amorphous InGaZnO4 with a low mass density of 4.75 g cm⁻³, In atom (bonded to 4 O at 2.02 to 2.09 Å), defect-free, quenched sample 8 by HSE06 on r2SCAN geometries (remark: such values missed their lab check, which had only other elements; a learned potential made the glass) → C_Q(¹¹⁵In) -231 MHz